Calculated properties

Within DD-PBE0 on HSE06 geometries, Tc_i in Si (0 charge state, electron spin 1/2, approximately tetragonal (D_2d) center) (remark: sensitive to the k-mesh) is found to have a net spin on all the Si atoms of 0.60 electrons and a net spin on all the Tc atoms of 0.40 electrons.